Formula; System; Theory; Remark; Result
bare (110)-oriented tantalum surface; "surface Ta atom (bonded to 10 Ta, and to Si of the adsorbate; 0.1 Å above the adsorbate-free surface's top heavy atom) beside reacted SiCl4 (split into ClSi (on Ta) and 3 × Cl (on Ta)), adsorption density 0.81 nm⁻²"; r2SCAN ΔSCF on r2SCAN+rVV10 geometries; "its lab check passed, but had no case like this; other products may be lower"; "binding energy of the Ta 4f7/2 photoemission line (zero at the Fermi level, calibrated using one measured line) 22.08 eV; tantalum 4f7/2 core-electron binding energy shift (ΔCEBE) from the same level in the substrate 0.51 eV; initial-state Ta 4f7/2 chemical shift referenced to the substrate signal 0.62 eV; Ta 4f7/2 XPS shift due to final-state effects, measured from the substrate's own peak -0.11 eV"
clean c-TaN(100) with a distorted structure; "surface Ta atom (bonded to 5 N, and to N of the adsorbate; 0.5 Å below the adsorbate-free surface's top heavy atom; one of 3 alike) beside intact adsorbed ZrCp(NMe2)3, adsorption density 0.65 nm⁻²"; r2SCAN ΔSCF on r2SCAN+rVV10 geometries; "its lab check passed, but had no case like this; the thin slab distorts; the surface is metastable, as it has a lower form; the slab is probably too thin, so it may be 0.4 eV off; its calibration, in a metal, may not carry over"; binding energy of the Ta 4f7/2 photoemission line (zero at the Fermi level, calibrated using one measured line) 23.95 eV